the entrance-channel complex of the gas-phase TiH2I2 + AlH3 → TiH3I + AlH2I exchange reaction (spin multiplicity 1) was studied in r2SCAN-D4//ωB97X-D3(BJ) (remark: not checked against measurements), where its relative enthalpy ΔH at 298 K (isolated reactants taken as zero) equals -188.1 kJ/mol.